Task: estimate the harmonic transition-state theory on RPBE//rev-vdW-DF2 result for the elementary step CHOH* + * → HCO* + H* on Ru(0001).
Answer: lg(k_fwd/s⁻¹) at 200 °C 7.2, lg(k_fwd/s⁻¹) at 300 °C 8.3, lg(k_fwd/s⁻¹) at 400 °C 9.0 and log10 of the reverse rate constant in s⁻¹ at 300 °C, per site at unit coverages 2.0